CsRb3Na2As2 (P3m1) by r2SCAN+D3(BJ) (remark: doubtful: it includes the strain energy of another functional's geometry) => mixing enthalpy with respect to P63/mmc Rb₂NaAs and P63/mmc Cs₂NaAs 3.166 meV per atom